First-principles data

* TiTaNb2C3(11-20) [R3m, rhombohedral], film 4.7 angstroms in thickness: HSE06 work function Φ 3.69 eV
* tetraberyllium boride (Be4B) [P4/nmm, tetragonal], (100) surface, film 8.3 angstroms in thickness: PBEsol work function Φ 4.99 eV
* Ga5Al7 [C2/m], (100) surface, 13.1 Å film: OFR2 work function Φ 4.19 eV
* Ba3Mg4La [P4/mmm], (110) surface, 8.8 Å film: r2SCAN work function Φ 2.67 eV
* W5Mo3(10-10) [R32, rhombohedral], film 10.2 angstroms in thickness: r2SCAN work function Φ 4.38 eV
* Mn2Al3Si2 [Cm], (010) surface, 4.5 Å film: PBEsol (remark: doubtful: the cells may differ in a second way, such as a distortion that only some of them made, so their differences needn't come from the stated change) work function Φ 4.37 eV
* Ir4Cu [I4/m], (101) surface, 9.6 Å film: HSEsol work function Φ 4.92 eV
* La5RuSn2, (010) thin film, ≈12-Å-thick layer with the outermost La substituted by Lu, indices in the ordered crystal's lattice basis: r2SCAN work function Φ 3.35 eV
* Mg2YGa4(100) [C2/c, monoclinic], film 8.1 angstroms in thickness: HSE06 work function Φ 3.87 eV
* HfSnPtSe6, substitutional vanadium on the tin site in a sheet, substitution level 1/4: HSE06 (remark: doubtful) work function Φ 6.22 eV
* LuWO4(010) [P2/c, monoclinic], film 5.5 angstroms in thickness: r2SCAN work function Φ 3.55 eV
* SrAg3Ga2(100) [C2/m, monoclinic], film 14.8 angstroms in thickness: r2SCAN+SOC work function Φ 3.33 eV
* Ti5V3C2N2(010) [Cm, monoclinic], film 3.4 angstroms in thickness: PBEsol work function Φ 3.62 eV
* V2RhGa(100) [I4/mmm, tetragonal], film 10.3 angstroms in thickness: r2SCAN work function Φ 4.63 eV
* SrRhZn(100) [P4/nmm, tetragonal], film 9.0 angstroms in thickness: r2SCAN work function Φ 3.04 eV
* RhZnSn(110) [F-43m, cubic], film 4.3 angstroms in thickness: PBEsol work function Φ 4.53 eV